a 3-layer stack of MoS2 in AbA BcB CaC stacking, sites lettered from the bottom, anions in capitals, doped by two symmetric gates, carriers at 300 K, atoms held fixed | rev-vdW-DF2 with spin-orbit coupling (remark: not checked against measurements) | share of the carriers on layer 1 from the bottom with 0.3×10¹³ holes per cm² 0.15 | share of the carriers on layer 2 from the bottom with 0.3×10¹³ holes per cm² 0.57 | share of the carriers on layer 3 from the bottom with 0.3×10¹³ holes per cm² 0.28 | share of the carriers on layer 1 from the bottom with 0.3×10¹³ electrons per cm² 0.42 | share of the carriers on layer 2 from the bottom with 0.3×10¹³ electrons per cm² 0.43 | share of the carriers on layer 3 from the bottom with 0.3×10¹³ electrons per cm² 0.15
3-layer stack of BN in Ab Ca Ab stacking, registry given bottom first, anions in caps, symmetric dual-gate FET doping, electronic T = 300 K, frozen ions | rev-vdW-DF2 (remark: not checked against measurements) | share of the carriers on layer 1 from the bottom with 0.3×10¹³ holes per cm² 0.14 | share of the carriers on layer 2 from the bottom with 0.3×10¹³ holes per cm² 0.72 | share of the carriers on layer 3 from the bottom with 0.3×10¹³ holes per cm² 0.14
3-layer stack of InSe in AbbA BccB AbbA stacking, registry given bottom first, anions in caps, symmetric dual-gate FET doping, electronic T = 300 K, frozen ions | LDA (remark: not checked against measurements) | share of the carriers on layer 1 from the bottom with 0.3×10¹³ holes per cm² 0.26 | share of the carriers on layer 2 from the bottom with 0.3×10¹³ holes per cm² 0.48 | share of the carriers on layer 3 from the bottom with 0.3×10¹³ holes per cm² 0.26 | share of the carriers on layer 1 from the bottom with 0.3×10¹³ electrons per cm² 0.32 | share of the carriers on layer 2 from the bottom with 0.3×10¹³ electrons per cm² 0.37 | share of the carriers on layer 3 from the bottom with 0.3×10¹³ electrons per cm² 0.32
3-layer stack of H-MoTe2 in AbA BcB CaC stacking, registry given bottom first, anions in caps, symmetric dual-gate FET doping, electronic T = 300 K, frozen ions | LDA (remark: not checked against measurements) | share of the carriers on layer 1 from the bottom with 0.3×10¹³ holes per cm² 0.08 | share of the carriers on layer 2 from the bottom with 0.3×10¹³ holes per cm² 0.47 | share of the carriers on layer 3 from the bottom with 0.3×10¹³ holes per cm² 0.45 | share of the carriers on layer 1 from the bottom with 0.3×10¹³ electrons per cm² 0.41 | share of the carriers on layer 2 from the bottom with 0.3×10¹³ electrons per cm² 0.43 | share of the carriers on layer 3 from the bottom with 0.3×10¹³ electrons per cm² 0.15
3-layer MoSe₂ nanosheet with mirror-symmetric AbA–BcB–AbA stacking, registry given bottom first, anions in caps, symmetric dual-gate FET doping, electronic T = 300 K, frozen ions | r²SCAN+rVV10 (remark: not checked against measurements) | share of the carriers on layer 1 from the bottom with 0.3×10¹³ holes per cm² 0.20 | share of the carriers on layer 2 from the bottom with 0.3×10¹³ holes per cm² 0.61 | share of the carriers on layer 3 from the bottom with 0.3×10¹³ holes per cm² 0.20 | share of the carriers on layer 1 from the bottom with 0.3×10¹³ electrons per cm² 0.31 | share of the carriers on layer 2 from the bottom with 0.3×10¹³ electrons per cm² 0.38 | share of the carriers on layer 3 from the bottom with 0.3×10¹³ electrons per cm² 0.31
3L WSe₂ (AbA CaC AbA), registry given bottom first, anions in caps, symmetric dual-gate FET doping, electronic T = 300 K, frozen ions | rev-vdW-DF2 with spin-orbit coupling (remark: not checked against measurements) | share of the carriers on layer 1 from the bottom with 0.3×10¹³ holes per cm² 0.41 | share of the carriers on layer 2 from the bottom with 0.3×10¹³ holes per cm² 0.18 | share of the carriers on layer 3 from the bottom with 0.3×10¹³ holes per cm² 0.41 | share of the carriers on layer 1 from the bottom with 0.3×10¹³ electrons per cm² 0.23 | share of the carriers on layer 2 from the bottom with 0.3×10¹³ electrons per cm² 0.54 | share of the carriers on layer 3 from the bottom with 0.3×10¹³ electrons per cm² 0.23